Computed values

Q: What does r²SCAN+rVV10 give for InMo8Na (#129)?
A: The density is 8.61 g/cm³, the energy above competing phases is 82 meV/atom, the cohesive energy is 5.15 eV/atom and the states at Fermi level is 0.67 per eV per atom.

Q: What does DFT-r2SCAN give for La5CsGe2Te4 (#164)?
A: The density is 5.64 g/cm³, the energy above competing phases is 72 meV/atom and the cohesive energy is 4.62 eV/atom.

Q: What does r²SCAN+rVV10 give for GeSi7 (R-3m)?
A: The density is 2.75 g/cm³, the energy above competing phases is 4 meV/atom and the cohesive energy is 4.72 eV/atom.

Q: What does DFT-r2SCAN give for Re3B4 (#194)?
A: The density is 14.46 g/cm³, the energy above competing phases is 0 meV/atom, the cohesive energy is 7.18 eV/atom and the states at Fermi level is 0.26 per eV per atom.

Q: What does DFT-r2SCAN give for Hf2CuGd4O12 (#2)?
A: The density is 8.31 g/cm³, the energy above competing phases is 83 meV/atom and the cohesive energy is 6.72 eV/atom.

Task: estimate the DFT-r2SCAN result for BeB2C2 (#164).
Answer: density 2.30 g/cm³ and cohesive energy 6.24 eV/atom

Task: estimate the r²SCAN+rVV10 result for V2Mo2O11 (C2/m).
Answer: density 3.93 g/cm³, energy above competing phases 32 meV/atom and cohesive energy 5.80 eV/atom

Task: estimate the r²SCAN+rVV10 result for Sr3Bi3Ge3O2H2Se9F (#12).
Answer: density 5.67 g/cm³ and cohesive energy 3.80 eV/atom

Q: What does DFT-r2SCAN give for LaGdCl6 (R3)?
A: The density is 2.98 g/cm³, the energy above competing phases is 76 meV/atom and the cohesive energy is 4.59 eV/atom.

Q: What does r²SCAN+rVV10 give for Os2GaAl3 (C2)?
A: The density is 10.66 g/cm³, the energy above competing phases is 15 meV/atom and the cohesive energy is 5.75 eV/atom.

Task: estimate the r²SCAN+rVV10 result for Ba5B3O9Br (#20).
Answer: density 5.05 g/cm³, energy above competing phases -6 meV/atom and cohesive energy 6.23 eV/atom

Task: estimate the DFT-r2SCAN result for TiZr4C5 (#12).
Answer: density 6.27 g/cm³, energy above competing phases 46 meV/atom, cohesive energy 7.50 eV/atom and states at Fermi level 0.13 per eV per atom

Task: estimate the DFT-r2SCAN result for TaTi3RbSi6As2 (#38).
Answer: density 5.38 g/cm³, energy above competing phases 68 meV/atom, cohesive energy 4.91 eV/atom and states at Fermi level 0.28 per eV per atom

Q: What does DFT-r2SCAN give for Nb3Sc2Si4 (#92)?
A: The density is 5.28 g/cm³, the energy above competing phases is -86 meV/atom, the cohesive energy is 5.99 eV/atom and the states at Fermi level is 0.34 per eV per atom.

Task: estimate the r²SCAN+rVV10 result for Ga13Cs3As10 (#148) (without spin polarization).
Answer: density 5.38 g/cm³, cohesive energy 3.17 eV/atom and states at Fermi level 0.026 per eV per atom

Q: What does DFT-r2SCAN give for Nb3Ti5B8C4 (#166)?
A: The density is 5.69 g/cm³, the energy above competing phases is 27 meV/atom, the cohesive energy is 7.06 eV/atom and the states at Fermi level is 0.29 per eV per atom.

Task: estimate the DFT-r2SCAN result for Ti3HfSi4O16 (#115).
Answer: density 4.79 g/cm³, energy above competing phases 105 meV/atom and cohesive energy 6.66 eV/atom

Task: estimate the DFT-r2SCAN result for SnNbTaC (#164).
Answer: density 9.94 g/cm³, energy above competing phases 90 meV/atom, cohesive energy 6.73 eV/atom and states at Fermi level 0.36 per eV per atom

Task: estimate the DFT-r2SCAN result for Al2Si2O7 (#15).
Answer: density 3.19 g/cm³, energy above competing phases 8 meV/atom and cohesive energy 6.46 eV/atom
In the lab, Al2Si2O7 (metakaolinite) shows a density of 2.6 g/cm³ (298 K).

Task: estimate the DFT-r2SCAN result for Be19SiS19 (#143).
Answer: density 2.34 g/cm³, energy above competing phases 93 meV/atom and cohesive energy 4.50 eV/atom

Q: What does DFT-r2SCAN give for Ir2Co (#71)?
A: The density is 18.65 g/cm³, the energy above competing phases is 47 meV/atom, the cohesive energy is 6.25 eV/atom and the states at Fermi level is 1.11 per eV per atom.

Task: estimate the DFT-r2SCAN result for Al6PtPd2 (#71).
Answer: density 6.13 g/cm³, energy above competing phases 29 meV/atom, cohesive energy 4.68 eV/atom and states at Fermi level 0.36 per eV per atom

Task: estimate the r²SCAN+rVV10 result for AgCs2SbTe4 (#70).
Answer: density 4.91 g/cm³, energy above competing phases 119 meV/atom and cohesive energy 2.71 eV/atom

Task: estimate the DFT-r2SCAN result for Zn4CsAs3 (#123).
Answer: density 5.51 g/cm³ and energy above competing phases -50 meV/atom

Task: estimate the r²SCAN+rVV10 result for TaMoFeCoSi2 (Pmn21).
Answer: density 9.75 g/cm³, energy above competing phases 39 meV/atom, cohesive energy 6.13 eV/atom and states at Fermi level 0.32 per eV per atom

Task: estimate the DFT-r2SCAN result for Ba2TlF7 (#14).
Answer: density 6.16 g/cm³, energy above competing phases -30 meV/atom and cohesive energy 4.61 eV/atom

Task: estimate the DFT-r2SCAN result for CoCaGe3 (#223).
Answer: density 6.19 g/cm³, energy above competing phases 50 meV/atom, cohesive energy 4.02 eV/atom and states at Fermi level 0.29 per eV per atom

Task: estimate the DFT-r2SCAN result for Rb2SiBr4 (#11).
Answer: density 3.39 g/cm³, energy above competing phases 139 meV/atom and cohesive energy 2.97 eV/atom

Q: What does DFT-r2SCAN give for ScTaBC (Cmcm)?
A: The density is 8.50 g/cm³, the energy above competing phases is 110 meV/atom, the cohesive energy is 7.17 eV/atom and the states at Fermi level is 0.46 per eV per atom.

Task: estimate the DFT-PBEsol result for hexagonal GaInO3.
Answer: density 6.69 g/cm³ and energy above competing phases -2 meV/atom

Task: estimate the r²SCAN+rVV10 result for GeS2 (#137).
Answer: density 3.41 g/cm³ and cohesive energy 3.78 eV/atom
In experiments on GeS2 (phase not stated), the cohesive energy is 3.63 eV per atom (heats of formation). In experiments on GeS2 (β (low-temperature form)), the density is 2.99 g/cm³.

Task: estimate the r²SCAN+U+rVV10 result for CuLiO2 (#2).
Answer: density 4.30 g/cm³ and energy above competing phases 39 meV/atom